Calculated properties

BaAc2S4 in I-42d, no. 122 by r²SCAN -> density 6.21 g/cm³, energy relative to the most stable decomposition products -16 meV per atom, E_coh 5.52 eV/atom
K2NiAlF6 in I4/mmm by r²SCAN+U (remark: the magnetic order is undecided) -> magnetic moment per atom 0.10 μ_B/atom
B2PN in I-42d, no. 122 by r²SCANh -> cell volume per atom 8.6 A^3/atom
Ca5IrSi2 in Fmmm, no. 69 by r²SCAN -> calculated E_gap 0.00 eV
KNiTaS3 in Cmcm, no. 63 by PBE -> ΔHf -1.00 eV/atom
Rb2SrCr2O8 in R-3m, no. 166 by r²SCAN -> density 3.93 g/cm³, energy relative to the most stable decomposition products -2 meV per atom, E_coh 4.87 eV/atom
GdPaO4 in I41/amd, no. 141 by r²SCAN -> ΔHf -3.97 eV/atom
cubic BaF2, start: HSE06 by G0W0 from HSE06 -> minimum direct G0W0 band gap (HSE06 starting point) 11.16 eV, Eg^dir − Eg (HSE06+G0W0) 0.12 eV; vs measured: smallest direct gap = 11.0 eV (fluorite, single crystal, Γ15-Γ1 interband transition, above exciton peak, reflection spectra)